DFT results

ordered K0.25Rb0.75AgSe (No. 107), strained +3.6% in shear between [001] and [110] by HSE06 → average nearest-neighbor distance ⟨dNN⟩ 3.005 Å, minimum first-shell coordination distance d_min of K 3.370 Å, first-shell K bond distance (max.) 3.468 Å